Calculated properties

| compound | system | functional | remark | result |
|---|---|---|---|---|
| an O vacancy in amorphous In-Ga-Zn oxide (In:Ga:Zn = 10:1:1) | Fermi level at the conduction band minimum, against ½O2 | HISS | a learned potential made the glass; not checked against measurements | standard deviation over samples of the lowest formation energy plus long-range migration barrier (charge +2) 0.21 eV |
| hydrogen interstitial (H_i) in a-In-Al-Zn-O with In:Al:Zn = 3:1:2 | EF at the CBM, referenced to ½H2 | HSE06 (relaxed in HSE06) | a learned potential made the glass; the activation energy is too high, to judge by measurements on In-Ga-Zn oxides | standard deviation over samples of the lowest formation energy plus long-range migration barrier (charge +1) 0.06 eV |
| interstitial hydrogen in amorphous indium magnesium oxide (In:Mg = 5:1) | EF at the CBM, referenced to ½H2 | DD-PBE0 | a learned potential made the glass; the activation energy is too high, to judge by measurements on In-Ga-Zn oxides | standard deviation over samples of the lowest formation energy plus long-range migration barrier (charge +1) 0.16 eV |